Computed values

According to LAK, cubic perovskite SrNbO3 (-3% uniaxial deformation along [001]) has a DOS near EF (about ±0.2 eV) of 0.234 states/eV per atom.
According to LDA, Si3C2Sn in P3m1 (remark: doubtful: the k-mesh, or the interpolation on it, may be too coarse) has a DOS near EF (about ±0.2 eV) of 0.330 states/eV per atom.
According to PBEsol, LiMgAgSn in F-43m has a DOS near EF (about ±0.2 eV) of 0.190 states/eV per atom, a Fermi-surface average of vF of 8.924 10⁵ m/s, a Hill-averaged shear modulus GH of 19.54 GPa, a Hill Young's modulus EH of 52.81 GPa, an elastic modulus C11 of 64.67 GPa and an elastic modulus C12 of 56.28 GPa.
At the MS2 level, CeS in Fm-3m (remark: doubtful) shows a DOS near EF (about ±0.2 eV) of 2.037 states/eV per atom.
At the LDA level, vanadium carbide in P-6m2 shows a DOS near EF (about ±0.2 eV) of 1.113 states/eV per atom, a Fermi-surface average of vF of 2.506 10⁵ m/s and a largest on-site spin moment of 0.000 μ_B.
At the PBEsol level, Ti3PtSi4 in Pm (biaxial ε∥ = +2%, (001) plane) shows a DOS near EF (about ±0.2 eV) of 0.682 states/eV per atom, a strain energy per atom of 6.410 meV/atom and an average in-plane stress (tensile positive) of 3.464 GPa.
At the PBE level, Fe2Co2BC in Pm (+3% uniaxial deformation along [100]) shows a DOS near EF (about ±0.2 eV) of 0.834 states/eV per atom, a spin polarization near EF of -54.69 % and a largest on-site spin moment of 1.744 μ_B.
At the LDA level, a sheet of SnSeTe shows a DOS near EF (about ±0.2 eV) of 0.402 states/eV per atom.
According to PW91, Pt3Zn3AlSi in Amm2 has a DOS near EF (about ±0.2 eV) of 0.273 states/eV per atom.
According to r2SCAN, NbPtS2Se2 in C2/m has a DOS near EF (about ±0.2 eV) of 0.567 states/eV per atom.
According to PBEsol, V6GaGe in Pm-3 has a DOS near EF (about ±0.2 eV) of 1.621 states/eV per atom, a spin polarization near EF of -10.04 % and a largest on-site spin moment of 0.168 μ_B.
According to PBE, NiCoO2 in R-3m (fixed PtCoO2 cell) (remark: doubtful) has a DOS near EF (about ±0.2 eV) of 0.805 states/eV per atom and a spin polarization near EF of -32.39 %.
According to PBE, FeCr2Se4 in C2/m (+3% biaxial strain in the (010) plane) has a DOS near EF (about ±0.2 eV) of 0.947 states/eV per atom.
According to AM05, ThPtPb in P-62m (fixed ThCoPb cell) has a DOS near EF (about ±0.2 eV) of 0.903 states/eV per atom.
According to r2SCAN, Re3C in Cmcm has a DOS near EF (about ±0.2 eV) of 0.250 states/eV per atom.
According to PBEsol, In2CeAs2 in P-3m1 (fixed Li2CeAs2 cell) has a DOS near EF (about ±0.2 eV) of 1.020 states/eV per atom.